Simulation summary

Task: estimate the r2SCAN ΔSCF result for the nearest metal to an H on metal at an O vacancy holding one H (charge +1) in amorphous In-Ga-Zn oxide (In:Ga:Zn = 3:1:2) (remark: not checked against measurements; a learned potential made the glass; some sites include a lasting rearrangement of the glass).
Answer: scatter (1σ) of the core-level Zn 2p binding-energy shift (over 9 sites where that is Zn) 0.17 eV

Q: What does HSE06 ΔSCF on r2SCAN geometries give for the nearest metal to an H on metal at an O vacancy holding one H (charge -1; with two electrons trapped on metals) in amorphous Ga-Zn-O with Ga:Zn = 1:1 (remark: not checked against measurements; a learned potential made the glass; some sites may ionize in a larger cell; some sites aren't minima in HSE06; some sites include a lasting rearrangement of the glass)?
A: The scatter (1σ) of the core-level Zn 2p binding-energy shift (over 11 sites where that is Zn) is 0.32 eV.

Q: What does r2SCAN ΔSCF give for a random atom in amorphous In-Zn-O with In:Zn = 1:1 (no defects) (remark: not checked against measurements; a learned potential made the glass)?
A: The scatter (1σ) of the core-level Zn 2p binding-energy shift (over 14 sites) is 0.23 eV.